Within SCAN, orthorhombic ordered Cs0.5K0.25Rb0.25AuSe (Imm2) (uniaxial strain ∥ [100]: +1%) is found to have a theoretical minimum vertical band gap of 2.289 eV.
Hg2Br3I (Cm) (at 1 GPa) was studied in r2SCAN+D3(BJ), where its theoretical minimum vertical band gap equals 1.965 eV.